| Compound | System | Functional | Remark | Result |
|---|---|---|---|---|
| amorphous Ga-Zn oxide (Ga:Zn = 5:1) | O atom (bonded to 2 Ga and 1 Zn; 3.07 Å from the defect) at an O vacancy (charge 0; the missing O was bonded to 3 Ga; nearest metals Ga at 1.5 Å, Ga at 1.8 Å, Ga at 2.4 Å, Zn at 3.2 Å and Ga at 3.5 Å) | LAK on r²SCAN geometries | such values missed their lab check; a learned potential made the glass | quadrupole coupling C_Q of ¹⁷O 5.42 MHz |
| amorphous GaZnO_x (Ga/Zn = 2/1) | O atom (of a hydroxyl; neighbours Ga at 2.03 Å (which has 5 O), Ga at 2.04 Å (5 O), Zn at 2.11 Å (4 O); H at 0.975 Å; 0.97 Å from the defect) at an O vacancy holding two H (charge +2; as one H on metal and a hydroxyl; the missing O was bonded to 2 Ga and 1 Zn; nearest metals Zn at 1.7 Å, Ga at 1.8 Å, Ga at 3.1 Å, Ga at 3.3 Å and Ga at 3.3 Å) | HSE06 on r²SCAN geometries | such values missed their lab check; a learned potential made the glass; includes a lasting rearrangement of the glass | quadrupole coupling C_Q of ¹⁷O -4.99 MHz; field-gradient asymmetry η 0.54 |
| amorphous InGaO_x (In/Ga = 1/2) | O atom (bonded to 1 In and 2 Ga; 2.92 Å from the defect) at an O vacancy holding two H (charge 0; as two H on metals; the missing O was bonded to 1 In and 2 Ga; nearest metals Ga at 2.0 Å, Ga at 2.2 Å, In at 2.3 Å, Ga at 2.8 Å and Ga at 3.5 Å) | LAK on r²SCAN geometries | such values missed their lab check; a learned potential made the glass | quadrupole coupling C_Q of ¹⁷O 5.13 MHz |
| amorphous GaZnO_x (Ga/Zn = 1/1) | O atom (bonded to 1 Ga and 2 Zn; 3.02 Å from the defect) at interstitial H (charge +1; as a hydroxyl; nearest metals Zn at 2.2 Å, Ga at 2.3 Å, Zn at 2.4 Å, Zn at 2.6 Å and Ga at 2.6 Å) | LAK on r²SCAN geometries | such values missed their lab check; a learned potential made the glass | quadrupole coupling C_Q of ¹⁷O 4.66 MHz |
| amorphous InGaO_x (In/Ga = 1/5) | O atom (bonded to 3 Ga; 3.80 Å from the defect) at an O vacancy holding one H (charge +1; as H on metal; the missing O was bonded to 3 Ga; nearest metals Ga at 2.0 Å, Ga at 2.1 Å, Ga at 2.2 Å, In at 3.5 Å and In at 3.7 Å) | r²SCAN | such values missed their lab check; a learned potential made the glass | quadrupole coupling C_Q of ¹⁷O 6.02 MHz; field-gradient asymmetry η 0.19 |
| amorphous In-Ga-Zn oxide (In:Ga:Zn = 3:2:1) | O atom (bonded to 2 In and 2 Zn at 1.91 to 2.28 Å), defect-free, quenched sample 5 | HSE06 on r²SCAN geometries | such values missed their lab check; a learned potential made the glass | quadrupole coupling C_Q of ¹⁷O 3.04 MHz |
| a-InGaZnO (In:Ga:Zn = 1:4:1) | O atom (bonded to 3 Ga; 3.42 Å from the defect) at interstitial H (charge +1; as a hydroxyl; nearest metals Ga at 2.4 Å, Ga at 2.4 Å, Ga at 2.8 Å, Zn at 2.9 Å and Ga at 3.0 Å) | HSE06 on r²SCAN geometries | such values missed their lab check; a learned potential made the glass | quadrupole coupling C_Q of ¹⁷O -4.24 MHz |
| amorphous InZnO_x (In/Zn = 1/3) | O atom (bonded to 1 In and 3 Zn at 1.97 to 2.24 Å), pristine, quenched model 6 | HSE06 on r²SCAN geometries | such values missed their lab check; a learned potential made the glass | quadrupole coupling C_Q of ¹⁷O -2.37 MHz |
| amorphous InGaO_x (In/Ga = 2/1) | O atom (bonded to 2 In and 1 Ga; to 3 In and 1 Ga without the defect; 2.70 Å from the defect) at an O vacancy (charge +2; the missing O was bonded to 1 In and 2 Ga; nearest metals Ga at 2.1 Å, Ga at 2.2 Å, In at 2.3 Å, Ga at 3.2 Å and In at 3.5 Å) | r²SCAN | such values missed their lab check; a learned potential made the glass | quadrupole coupling C_Q of ¹⁷O 4.84 MHz; field-gradient asymmetry η 0.49 |
| Ga2O3 in the amorphous phase | O atom (bonded to 3 Ga; 3.34 Å from the defect) at interstitial H (charge +1; as a hydroxyl; nearest metals Ga at 2.3 Å, Ga at 2.4 Å, Ga at 2.7 Å, Ga at 2.7 Å and Ga at 3.0 Å) | LAK on r²SCAN geometries | such values missed their lab check; a learned potential made the glass | quadrupole coupling C_Q of ¹⁷O 5.23 MHz |
| amorphous In-Zn oxide (In:Zn = 2:1) | O atom (bonded to 1 In and 2 Zn; to 2 In and 2 Zn without the defect; 3.93 Å from the defect) at an O vacancy holding one H (charge -1; as H on metal; the missing O was bonded to 4 In; nearest metals In at 2.0 Å, In at 2.2 Å, In at 2.3 Å, In at 2.6 Å and Zn at 3.5 Å) | HSE06 on r²SCAN geometries | such values missed their lab check; a learned potential made the glass; it may ionize in a larger cell; metals trap two of the electrons, and in HSE06 such forms are almost never as stable as charge +1; the sign means little, as η is near 1 | quadrupole coupling C_Q of ¹⁷O 3.64 MHz |
| amorphous InGaO_x (In/Ga = 3/1) | O atom (bonded to 3 In; 3.23 Å from the defect) at an O vacancy (charge 0; the missing O was bonded to 4 In; nearest metals In at 1.5 Å, In at 2.2 Å, In at 2.2 Å, In at 2.5 Å and In at 3.7 Å) | LAK on r²SCAN geometries | such values missed their lab check; a learned potential made the glass | quadrupole coupling C_Q of ¹⁷O 3.92 MHz |
| a-InGaZnO (In:Ga:Zn = 2:3:1) | O atom (bonded to 3 Ga; 2.97 Å from the defect) at an O vacancy (charge +2; the missing O was bonded to 1 In, 2 Ga and 1 Zn; nearest metals Zn at 2.2 Å, Ga at 2.3 Å, Ga at 2.3 Å, In at 2.5 Å and Ga at 3.3 Å) | HSE06 on r²SCAN geometries | such values missed their lab check; a learned potential made the glass; includes a lasting rearrangement of the glass | quadrupole coupling C_Q of ¹⁷O 6.73 MHz |
| a-InGaZnO (In:Ga:Zn = 1:2:1) | O atom (bonded to 1 In, 2 Ga and 1 Zn at 1.88 to 2.32 Å), pristine, quenched model 7 | HSE06 on r²SCAN geometries | such values missed their lab check; a learned potential made the glass | quadrupole coupling C_Q of ¹⁷O 3.32 MHz |
| amorphous InZnO_x (In/Zn = 1/5) | O atom (bonded to 2 In and 2 Zn; 3.84 Å from the defect) at an O vacancy with one H 4.0 Å away (charge -1; as H on metal; the missing O was bonded to 4 Zn; the metals nearest to the vacant site are In at 1.9 Å, Zn at 2.0 Å, Zn at 2.0 Å, Zn at 2.0 Å and In at 3.2 Å) | HSE06 on r²SCAN geometries | such values missed their lab check; a learned potential made the glass; it may ionize in a larger cell; metals trap two of the electrons, and in HSE06 such forms are almost never as stable as charge +1 | quadrupole coupling C_Q of ¹⁷O -3.07 MHz |
| amorphous InZnO_x (In/Zn = 1/2) | O atom (bonded to 1 In and 3 Zn at 1.93 to 2.14 Å), pristine, quenched model 6 | HSE06 on r²SCAN geometries | such values missed their lab check; a learned potential made the glass | quadrupole coupling C_Q of ¹⁷O 2.31 MHz |
| amorphous GaZnO_x (Ga/Zn = 1/5) | O atom (bonded to 3 Ga at 1.86 to 1.92 Å), pristine, quenched model 3 | r²SCAN | such values missed their lab check; a learned potential made the glass | quadrupole coupling C_Q of ¹⁷O 6.20 MHz; field-gradient asymmetry η 0.17 |
| amorphous In-Ga-Zn oxide (In:Ga:Zn = 2:1:3) | O atom (bonded to 1 In and 3 Zn; 3.32 Å from the defect) at an O vacancy (charge 0; the missing O was bonded to 1 In, 1 Ga and 2 Zn; nearest metals Zn at 1.6 Å, Zn at 1.6 Å, In at 2.0 Å, Ga at 2.3 Å and Zn at 3.3 Å) | HSE06 on r²SCAN geometries | such values missed their lab check; a learned potential made the glass; the sign means little, as η is near 1 | quadrupole coupling C_Q of ¹⁷O 2.45 MHz |
| amorphous InZnO_x (In/Zn = 5/1) | O atom (bonded to 3 In and 1 Zn at 1.93 to 2.31 Å), pristine, quenched model 7 | r²SCAN | such values missed their lab check; a learned potential made the glass | quadrupole coupling C_Q of ¹⁷O 1.29 MHz; field-gradient asymmetry η 0.86 |